compound & case & method & remark & energy of the initial state relative to the neutral dangling bond alone, H2 in the gas and an electron at the conduction edge of In0.5Ga0.5As [eV] & energy of the transition state relative to the neutral dangling bond alone, H2 in the gas and an electron at the conduction edge of In0.5Ga0.5As [eV] & energy of the final state relative to the neutral dangling bond alone, H2 in the gas and an electron at the conduction edge of In0.5Ga0.5As [eV] \\
\hline
As dangling bond (back-bonds to one As, one Ga and one In) near Al₂O₃ on In₀.₅Ga₀.₅As(001) with an As-terminated surface & 1.4 Å into the In0.5Ga0.5As from interface 2, the lower As-terminated (001) face of In0.5Ga0.5As against Al2O3, total charge -1, reaction: As-H + H in a bond of the channel → bare As + H2 & HISS & one path at one site in one model; the bonds that change differ from those named; not checked against measurements & -0.68 & 0.91 & -0.51 \\